DFT results

[r2SCAN] Al3Cr2(0 0 1) (No. 213), 12.9-Å-thick slab (remark: doubtful): work function = 4.39 eV
[LDA] In2GaAsSb2 (P-4m2), neutral Ga-on-In antisite (site 1 of 2), 24-atom cell, from the pure elements (remark: doubtful: it includes the strain energy of another functional's geometry): formation energy = 0.08 eV
[BEEF-vdW] La2Pt3Zn2 (No. 11), La_i^0 center, 28-atom cell, chemical potentials of the pure elements (remark: doubtful: it includes the strain energy of another functional's geometry): formation energy = 4.12 eV
[HSE06] SrZn2P2 (P-3m1), (11-20) surface, 6.1 Å film: surface energy = 0.75 J/m²
[r2SCAN] Cl6LaNa3 (No. 148), V_Na^0 center (site 1 of 2), 30-atom simulation cell: net spin moment of the cell = 1 μB, largest spin moment on one atom = 0.151 μB
[HSE06] GeTi (No. 63): density of states within about 0.2 eV of the Fermi level = 0.363 states/eV per atom, mean Fermi velocity = 3.418 10⁵ m/s
[LDA] MoP (P-6m2): density of states within about 0.4 eV of the Fermi level = 0.422 states/eV per atom
[PET-OMAD-S (machine-learned potential)] Li2O (P42/mnm), (001) surface, 13.8 Å film: surface energy = 1.24 J/m²
[LDA] Rh3S8 (No. 148), Br_S center (4-fold site), 1/24 substitution (remark: doubtful: it includes the strain energy of another functional's geometry): substitution energy = 1.00 eV
[PBEsol] AgCo2F8Ni, slab model of the (010) surface, approximately 10 Å thick, indexed in the ordered unit cell, with H on the outermost F sites: height between the outermost atoms = 8.623 Å, distance from a replaced site to the nearest atom of the rest of the film = 1.711 Å
[PBEsol] Co7IrTi8 (No. 139): volume = 13.0 Å³ per atom
[PBEsol] CoNb5(1 0 0) (No. 65), 9.1-Å-thick slab: surface energy = 2.40 J/m²
[vdW-DF-C09] Al2Co3Ti5(1 1 0) (No. 123), 8.1-Å-thick slab (remark: doubtful: it includes the strain energy of another functional's geometry): surface energy = 2.21 J/m²
[r²SCAN+SOC] ZrPtIn (F-43m), neutral In vacancy, 24-atom cell, from the pure elements: formation energy = 2.66 eV
[r2SCAN] NbRuP (Pnma), (001) surface, 7.1 Å film: work function = 4.07 eV
[r²SCAN+rVV10] Pd3Se4 (No. 166), Se_Pd^0 center (next to 6 Se), palladium-rich, 28 atoms/cell: formation energy = 2.28 eV
[LC-ωPBE] As2BaO8Ti (No. 147), Cl_O center (4-fold site), 1/24 substitution (remark: doubtful): calculated widest gap near the Fermi level = 6.675 eV
[PET-OMat-S (machine-learned potential)] ordered CsMg0.5Cd0.5As (No. 115): bulk modulus = 18 GPa
[HSE06] scheelite hafnium germanate, Ru_Hf center, doped with 12.5% ruthenium: calculated widest gap near the Fermi level = 2.393 eV, calculated gap between filled and empty levels = 2.393 eV, net spin moment of the cell = 2 μB
[vdW-DF2] CuTi2W(1 1 0) (No. 123), 8.9-Å-thick slab (remark: doubtful: it includes the strain energy of another functional's geometry): surface energy = 1.96 J/m²
[OFR2] C15 Mo2Zr (No. 227), Nb_Zr center, 1/8 substitution: density of states within about 0.4 eV of the Fermi level = 0.617 states/eV per atom
[PBEsol] Co6Si6Ta(10-11) (No. 191), 7.3-Å-thick slab: calculated band gap = 0.00 eV
[PBEsol] BaSrCa2Zr2Ti2O12 (R3m) (remark: doubtful: the cell and its end members may not have kept one structure): energy of mixing from BaSr3Zr2Ti2O12 and BaCa3Zr2Ti2O12 in the R3m structure = 2.358 meV/atom
[SevenNet-0 (machine-learned potential)] CoFe6MnNi6Pt2 (No. 8): bulk modulus = 122 GPa